Simulation summary

When aravaipaite (Pb₃AlF₉·H₂O) (space group P-1, #2) is calculated with r²SCAN, the ion-clamped dielectric constant is 2.91, the ionic permittivity is 23.3, the refractive index (RI) is 1.71, the refractive index anisotropy (Δn) is 0.021, the below-gap reflectance is 0.068 and the high-frequency polarizability α_∞ is 19.2 Å³ per formula unit. When it is measured, the refractive index is 1.694 (aravaipaite, single crystal, at 589 nm, greatest principal value).
We ran HSE06 on CdInSbSe (space group R3m, #160) and found that its ion-clamped dielectric constant is 9.42, its refractive index (RI) is 3.07, its refractive index anisotropy (Δn) is 0.171, its below-gap reflectance is 0.259 and its high-frequency polarizability α_∞ is 22.3 Å³ per formula unit.
We ran HSE06 on cubic perovskite cesium strontium chloride and found that its ion-clamped dielectric constant is 2.45, its refractive index (RI) is 1.56, its refractive index anisotropy (Δn) is 0.000, its below-gap reflectance is 0.048 and its high-frequency polarizability α_∞ is 13.8 Å³ per formula unit.
When cadmium metaarsenate (space group P-31m, #162) is calculated with HSE06, the ion-clamped dielectric constant is 3.59, the refractive index (RI) is 1.90, the refractive index anisotropy (Δn) is 0.136, the below-gap reflectance is 0.096 and the high-frequency polarizability α_∞ is 11.0 Å³ per formula unit.
We ran r²SCAN on Cs₂PtH₄ (space group P4₂/mnm, #136) and found that its ion-clamped dielectric constant is 2.81, its ionic permittivity is 2.94, its refractive index (RI) is 1.68, its refractive index anisotropy (Δn) is 0.018, its below-gap reflectance is 0.064 and its high-frequency polarizability α_∞ is 15.2 Å³ per formula unit.
We ran r²SCAN on NdHo₃S₆ (space group P2₁/m, #11) and found that its ion-clamped dielectric constant is 6.36, its ionic permittivity is 9.26, its refractive index (RI) is 2.52, its refractive index anisotropy (Δn) is 0.043, its below-gap reflectance is 0.187 and its high-frequency polarizability α_∞ is 35.8 Å³ per formula unit.
When Cs2MnP2O7 (space group Pnma) is calculated with HSE06, the ion-clamped dielectric constant is 2.43, the refractive index (RI) is 1.56, the refractive index anisotropy (Δn) is 0.015, the below-gap reflectance is 0.048 and the high-frequency polarizability α_∞ is 16.9 Å³ per formula unit.
When Ba₂ScGaS₅ (space group Cmc2₁, #36) is calculated with r2SCAN and r2SCAN+rVV10, the ion-clamped dielectric constant is 5.36, the ionic permittivity is 7.35, the refractive index (RI) is 2.32, the refractive index anisotropy (Δn) is 0.121, the below-gap reflectance is 0.157 and the high-frequency polarizability α_∞ is 31.6 Å³ per formula unit.